[PBEsol] B2 RuAl (Pm-3m), (111) plane strained biaxially by -0.75%: density of states N(E) averaged over approximately E_F ± 0.2 eV = 0.767 states/eV per atom, avg. Fermi velocity v_F = 5.726 10⁵ m/s, Drude plasma energy ħω_p averaged over directions = 7.982 eV, unscreened plasma energy in the basal plane = 8.020 eV, bare c-axis plasma frequency ω_p,c = 7.905 eV, product of resistivity and electron mean free path, averaged over directions = 5.465 10⁻¹⁶ Ω m²
[PBE] rock-salt TiN (Fm-3m), (110) plane strained biaxially by +1%: density of states N(E) averaged over approximately E_F ± 0.2 eV = 0.440 states/eV per atom, avg. Fermi velocity v_F = 6.765 10⁵ m/s, Drude plasma energy ħω_p averaged over directions = 7.512 eV, product of resistivity and electron mean free path, averaged over directions = 6.160 10⁻¹⁶ Ω m², strain energy = 3.117 meV per atom, average in-plane stress (tensile positive) = 5.574 GPa [measured: unstrained TiN (Fm-3m): plasma energy = 7 eV]
[PBEsol] SiSn (Imm2): Voigt–Reuss–Hill shear modulus = 27.65 GPa, Hill-averaged Young's modulus = 71.33 GPa, Poisson's ratio (Voigt–Reuss–Hill average) = 0.290, empirical Vickers hardness estimate = 4.175 GPa, polycrystalline P-wave velocity = 4.657 km/s, v_t (polycrystal) = 2.533 km/s
[PBEsol] HfTiNi2Sn2 intermetallic (P-4m2): bulk modulus B = 138 GPa
[r²SCAN] zirconium ruthenium carbide (Zr2RuC) (P6_3/mmc): wavenumber of the lowest-lying optical phonon at the Brillouin zone centre (negative if imaginary) = 54.95 cm^-1
[PBE] TiNbAl2 (I-4m2): density of states N(E) averaged over approximately E_F ± 0.2 eV = 0.694 states/eV per atom, avg. Fermi velocity v_F = 3.234 10⁵ m/s
[PBEsol] B2AlP2As (P3m1): bulk modulus B = 108 GPa
[PBEsol] PdAsS (P2_13), at the lattice parameters of NiAsS: density of states N(E) averaged over approximately E_F ± 0.4 eV = 0.417 states/eV per atom